Computed values

According to DFT (r2SCAN), Ag3 As1 S4 [Pmn2₁] has an index of refraction for a-polarized light of 2.714, a nb of 2.719 and a refractive index for light polarized along the c axis of 2.756. At the DFT (r2SCAN) level, LaIn(AsO4)2 [I-4] shows a refractive index n⊥ for polarisation normal to c of 2.018 and a refractive index for light polarized along the c axis of 1.980.